Simulation summary

| Compound | Space group | Case | Functional | Result |
|---|---|---|---|---|
| Hf2V2CN3 | Cmmm, No. 65 | - | HSE06 | lowest zone-centre optic mode frequency (negative when imaginary) 134.4 cm⁻¹ |
| Li2SnSSe2 | Imm2, No. 44 | - | GGA-PBEsol | lowest zone-centre optic mode frequency (negative when imaginary) 36.41 cm⁻¹ |
| Li2AlIrO4 | P2/m, No. 10 | (100) biaxial strain, ε = +2% | r²SCAN | lowest zone-centre optic mode frequency (negative when imaginary) 109.5 cm⁻¹; average high-frequency dielectric constant 4.204; mean long-wavelength refractive index 2.050 |
| YNiInSi2 | I-4m2, No. 119 | - | MACE-MPA-0 (machine-learned potential) | lowest zone-centre optic mode frequency (negative when imaginary) 53.39 cm⁻¹ |